formula & functional & remark & refractive index at 1550 nm \\
\hline
amorphous Ge50S31Te19 & r2SCAN with HSE06's shift & a learned potential made the glass & 4.181 \\
amorphous Sb40P9Se51 & r2SCAN with HSE06's shift & a learned potential made the glass & 3.513 \\
a-Ga₆Ge₅₀Sb₁₃S₃₁ (at.%) & r2SCAN with HSE06's shift & a learned potential made the glass & 4.082 \\
a-Ga₂₈As₂₂Sb₅Se₄₅ (at.%) & r2SCAN with HSE06's shift & a learned potential made the glass & 2.974 \\
a-Ge₁₆Sb₅Te₂₉Se₅₀ (at.%) & r2SCAN with HSE06's shift & a learned potential made the glass & 3.141 \\
a-Te₅₀Ge₃₀Se₂₀ & r2SCAN with HSE06's shift & a learned potential made the glass & 3.869 \\
amorphous As50Se25Te25 & r2SCAN with HSE06's shift & a learned potential made the glass & 3.486 \\
a-Ge₃₃Si₁₇Se₅₀ (at.%) & r2SCAN with HSE06's shift & a learned potential made the glass & 2.979 \\
amorphous As23S77 & r2SCAN with HSE06's shift & a learned potential made the glass & 2.271 \\
amorphous Ge27Sb26Sn15Se32 & r2SCAN with HSE06's shift & a learned potential made the glass & 4.717 \\
a-Te₄₀As₃₀Ge₂₀Se₁₀ & r2SCAN with HSE06's shift & a learned potential made the glass & 3.943 \\
a-Ge₅₀Si₆Sb₁₄S₃₀ (at.%) & r2SCAN with HSE06's shift & a learned potential made the glass & 4.102 \\
a-In₂₀Ge₃₀As₁₂Te₃₈ (at.%) & r2SCAN with HSE06's shift & a learned potential made the glass & 4.773 \\
a-S₅₀Ge₄₀Te₁₀ & r2SCAN with HSE06's shift & a learned potential made the glass & 2.712 \\
a-As₇Se₂₂S₇₁ (at.%) & r2SCAN with HSE06's shift & a learned potential made the glass & 2.242 \\
a-Sb₅₀Te₃₀Si₂₀ & r2SCAN with HSE06's shift & a learned potential made the glass & 5.245 \\
a-Ge₁₄Sb₂₀Se₅₀S₁₆ (at.%) & r2SCAN with HSE06's shift & a learned potential made the glass & 2.709 \\
a-Ge₄₇Te₄₃S₁₀ (at.%) & r2SCAN with HSE06's shift & a learned potential made the glass & 4.507 \\